DD-RSH-CAM run on Ca3Ti2O7 (Cmc21), Ti on Ca's site, site 8b at 0.19 0.24 0.08 (remark: further charges may be stable) finished: (2+/+) charge transition level below the CBM = 0.87 eV
r²SCAN run on Bi2MgIrO6 (P21/c) finished: D(EF) with spin-orbit interaction = 0.08 per eV per atom
r²SCAN run on Na2HgIn3 (Pmm2, #25) finished: EFG Vzz (Hg) = 35.2 ×10²¹ V/m², Hg quadrupolar asymmetry parameter ηQ = 0.02, size of the Hg NMR quadrupolar coupling CQ = 329 MHz, frequency of the uppermost Hg NQR line = 165 MHz
r²SCAN run on Mg2Pt2Al (Immm, #71) finished: EFG Vzz (Pt) = -35.8 ×10²¹ V/m², Pt quadrupolar asymmetry parameter ηQ = 0.32
r²SCAN run on Sr5Si2P (I4/mcm) finished: formation energy per atom = -0.69 eV/atom
r2SCAN + SOC run on Ti2Co3Ga2 (R-3m, #166) finished: MAE density = 0.026 MJ/m³, MCA energy = 0.015 meV per magnetic atom
r²SCAN run on Nb14IrPd (Cmmm), 193Ir Mössbauer spectrum finished: electric quadrupole splitting at the iridium nucleus = 3.87 mm/s, EFG Vzz (Ir) = 24.8 ×10²¹ V/m², Ir quadrupolar asymmetry parameter ηQ = 0.27
r2SCAN + SOC run on FeNi6Pt (P-6m2, #187) finished: orbital magnetic moment of iron with spins along c = 0.052 μB, orbital magnetic moment of platinum with spins along c = 0.119 μB
r2SCAN + SOC run on ordered K1.5Na0.5FeO4 (P-3m1, #164) finished: MAE density = -0.040 MJ/m³, MCA energy = -0.027 meV per magnetic atom
r²SCAN run on MnNi2Pt9 (P4/mmm) finished: D(EF) with spin-orbit interaction = 0.97 per eV per atom
r²SCAN run on CaCuPtO4 (C2/c, #15) finished: density of states effective mass for electrons = 7.6 m0, effective density of states for electrons at T = 300 K = 5.3e+20 cm^-3, splitting between the lowest CB and the next like-spin CB = 0.02 eV, valence-band hole effective mass = 2.9 m0, hole density-of-states effective mass = 2.8 m0, hole effective density of states (Nv) at 300 K = 1.2e+20 cm^-3
r²SCAN run on NiIr (R-3m), 193Ir Mössbauer spectrum finished: electric quadrupole splitting at the iridium nucleus = 0.87 mm/s, EFG Vzz (Ir) = 5.61 ×10²¹ V/m², Ir quadrupolar asymmetry parameter ηQ = 0.00
r2SCAN + SOC run on CuZn2MnSe4 (I-42m) finished: orbital magnetic moment of manganese with spins along c = 0.019 μB, orbital magnetic moment of selenium with spins along c = 0.009 μB, m_orb(Mn) for M ∥ a = 0.019 μB, m_orb(Se) for M ∥ a = 0.009 μB
r2SCAN with HSE06 band edges run on Ba2ZnO3 (C2/c, #15), interstitial H (H_i), in the growth that favours it most finished: formation energy for EF in the middle of the band gap = 0.86 eV
r2SCAN + SOC run on TiNbV (P4/nmm, #129) finished: orbital magnetic moment of titanium with spins along c = -0.013 μB, orbital magnetic moment of niobium with spins along c = -0.002 μB, m_orb(Ti) for M ∥ a = -0.009 μB, m_orb(Nb) for M ∥ a = 0.001 μB
r²SCAN run on SrNiPtGa2 (P4/nmm, #129) finished: EFG Vzz (Pt) = -8.85 ×10²¹ V/m², Pt quadrupolar asymmetry parameter ηQ = 0.00
r²SCAN run on Y2RhIrGe2 (Pmc21, #26) finished: EFG Vzz (Ir) = 14.0 ×10²¹ V/m², Ir quadrupolar asymmetry parameter ηQ = 0.63, size of the Ir NMR quadrupolar coupling CQ = 276 MHz, frequency of the uppermost Ir NQR line = 147 MHz
HSE06 + SOC run on 2H-YCuO2 (P63/mmc), holes finished: Seebeck coefficient at 600 K and a carrier concentration of 1e+18 cm⁻³ = 830 μV/K, Seebeck coefficient at 600 K and a carrier concentration of 1e+19 cm⁻³ = 631 μV/K, Seebeck coefficient at 600 K and a carrier concentration of 1e+20 cm⁻³ = 433 μV/K, Seebeck coefficient at 600 K and a carrier concentration of 1e+21 cm⁻³ = 236 μV/K
r²SCAN run on WNiIr2 (I4/mmm), 193Ir Mössbauer spectrum finished: electric quadrupole splitting at the iridium nucleus = 0.54 mm/s, EFG Vzz (Ir) = 3.51 ×10²¹ V/m², Ir quadrupolar asymmetry parameter ηQ = 0.00
HSE06 + SOC run on Bi3AsTe6 (R3m, #160), electrons as charge carriers finished: Seebeck coefficient at 600 K and a carrier concentration of 1e+18 cm⁻³ = -5 μV/K
r²SCAN run on LaAuSi (P63/mmc, #194) finished: size of the Au NMR quadrupolar coupling CQ = 622 MHz, frequency of the uppermost Au NQR line = 311 MHz
r2SCAN+rVV10 shifted to the HSE06 gap run on Cs8Au3Br4 (C2/m, #12) finished: calculated absorption onset relative to the band gap = 0.16 eV, photovoltaic efficiency limit of a 0.5 μm film from direct optical transitions = 7.7 %
r2SCAN+rVV10 run on orthorhombic OsF6 finished: calculated smallest valence-to-conduction band separation at the same k-point = 0.20 eV, calculated band-gap energy (incl. SOC) = 0.25 eV
r²SCAN run on Sc2CoNi (Fm-3m) finished: spin-wave stiffness constant D = 1750 meV Å², exchange stiffness = 12 pJ/m
r²SCAN run on V6PdGe (Pm-3, #200) finished: ħω of the lowest plasmon = 17.82 eV, Q_LSP (−ε′/ε″) at 633 nm = 0.15
HSE06 + SOC run on InAlS3 (Cmc21, #36), valence-band holes finished: largest ratio of power factor to scattering time at 300 K with a thermopower of at least 100 μV/K in magnitude = 14 ×10¹⁰ W/(m K² s)
r2SCAN + SOC run on MnGa2S4 (I-4, #82) finished: Mn orbital moment for magnetization along [−0.06 0.64 1] = 0.005 μB, Mn orbital moment for magnetization along [1 0 0.02] = 0.004 μB
r2SCAN + SOC run on CuIn3Sb2Te2 (P-4m2, #115), valence-band holes (remark: The undoped crystal's own electrons and holes change the coefficient by 10 μV/K or more up to 10¹⁹ per cm³ at 300 K, up to 10¹⁹ at 600 K and up to 10²⁰ at 900 K, and the second set's often at heavier doping and lower temperature too. Those values, of which some even have their sign reversed, hang on the gap, and on giving electrons and holes the same relaxation time. r2SCAN usually makes a gap too narrow) finished: Seebeck coefficient at 300 K and a carrier concentration of 1e+18 cm⁻³ = 9 μV/K
r²SCAN run on MgIn4Sn (P-6m2) finished: energy above the convex hull = 108 meV/atom
HSE06 + SOC run on Bi2Ge3Te6 (R3m, #160), valence-band holes finished: Seebeck coefficient at 900 K and a carrier concentration of 1e+18 cm⁻³ = -22 μV/K, Seebeck coefficient at 900 K and a carrier concentration of 1e+19 cm⁻³ = -20 μV/K, Seebeck coefficient at 900 K and a carrier concentration of 1e+20 cm⁻³ = 1 μV/K
r²SCAN run on In13Bi3 (Amm2, #38) finished: energy above the convex hull = 78 meV/atom
r2SCAN with hybrid band edges run on Ba0.8Nb0.2O1.3/GaN (remark: a learned potential made the glass; this method missed its lab check) finished: band offset VBM(GaN) − VBM(Ba0.8Nb0.2O1.3) = -0.06 eV